C-type scandium(III) oxide, F<sub>O</sub>-H<sub>i</sub>, charge 0, atom: O with 4 Sc at 2.03 to 2.18 Å, 4.2 Å from the defect / HSE06 ΔSCF on r2SCAN geometries (remark: such values missed their lab check) / O 1s XPS chemical shift relative to the defect-free host: 0.26 eV
adlayer of tmeda on Al/Co-terminated CoAl(110), 0.91 nm² cell, tmeda: tetramethylethylenediamine / r2SCAN+rVV10//rev-vdW-DF2 (remark: not checked against measurements; the slab's lower magnetic state isn't used) / average adsorption energy per adsorbate at a coverage of 1.1 nm⁻² (negative if bound): -1.45 eV / average adsorption energy per adsorbate at a coverage of 2.2 nm⁻² (negative if bound): -0.99 eV